First-principles data

r2SCAN + spin-orbit coupling gives RbPbVO5 [C2/c] a hole-band spin splitting of 0.00 meV, a coefficient α of the SOC-induced valence-band spin splitting of 0.00 eV Å, a conduction band spin-splitting energy of 0.00 meV and a spin-splitting coefficient αCB of 0.00 eV Å.
r2SCAN + spin-orbit coupling gives rhombohedral CsBe2SbCl8 [R-3] a hole-band spin splitting of 0.00 meV, a coefficient α of the SOC-induced valence-band spin splitting of 0.00 eV Å, a conduction band spin-splitting energy of 0.00 meV and a spin-splitting coefficient αCB of 0.00 eV Å.
r2SCAN + spin-orbit coupling gives orthorhombic Ba3SiN3H [Cmce] a hole-band spin splitting of 0.00 meV, a coefficient α of the SOC-induced valence-band spin splitting of 0.00 eV Å, a conduction band spin-splitting energy of 0.00 meV and a spin-splitting coefficient αCB of 0.00 eV Å.
r2SCAN + spin-orbit coupling gives monoclinic Rb5NpS6 [C2/m] a hole-band spin splitting of 0.00 meV, a coefficient α of the SOC-induced valence-band spin splitting of 0.00 eV Å, a conduction band spin-splitting energy of 0.00 meV and a spin-splitting coefficient αCB of 0.00 eV Å.
r2SCAN + spin-orbit coupling predicts that trigonal CaAgAlF6 [P-31c] has a hole-band spin splitting of 0.00 meV, a coefficient α of the SOC-induced valence-band spin splitting of 0.00 eV Å, a conduction band spin-splitting energy of 0.00 meV and a spin-splitting coefficient αCB of 0.00 eV Å.
r2SCAN + spin-orbit coupling gives monoclinic YMoN3 [C2/c] a hole-band spin splitting of 0.00 meV, a coefficient α of the SOC-induced valence-band spin splitting of 0.00 eV Å, a conduction band spin-splitting energy of 0.00 meV and a spin-splitting coefficient αCB of 0.00 eV Å.
r2SCAN + spin-orbit coupling predicts that cubic Li6SnI8 [Fm-3m] has a hole-band spin splitting of 0.00 meV, a coefficient α of the SOC-induced valence-band spin splitting of 0.00 eV Å, a conduction band spin-splitting energy of 0.00 meV and a spin-splitting coefficient αCB of 0.00 eV Å.
r2SCAN + spin-orbit coupling predicts that triclinic CeHf3O8 [P-1] has a hole-band spin splitting of 0.00 meV, a coefficient α of the SOC-induced valence-band spin splitting of 0.00 eV Å, a conduction band spin-splitting energy of 0.00 meV and a spin-splitting coefficient αCB of 0.00 eV Å.